HSE06 on r2SCAN geometries predicts that the recoil ejection of Ga from the surface of GaAs(100)-(2×2), ending in As-S pairs (outward normal recoil of Ga (3 Ga-As, 1 Ga-S surface bonds, depth 1.50 Å below the top atom), cell area 1.28 nm², 0 K) (remark: not checked against measurements) has a frozen-atom removal energy (to take neutral Ga far away with every atom frozen) of 6.62 eV.
r2SCAN+rVV10 on r2SCAN geometries gives the recoil ejection of OH from the surface of fluorinated monoclinic HfO2(001), with 7.6 bridging F per nm², then modified (added HF: 0.9 per nm²) (OH recoiling as a unit along the outward normal, bound to the surface by 2 O–Hf bonds, its O initially 0.96 Å below the uppermost atom, 1.06 nm² supercell at 0 K) (remark: not checked against measurements) a frozen-atom removal energy (to take neutral OH far away with every atom frozen) of 6.55 eV.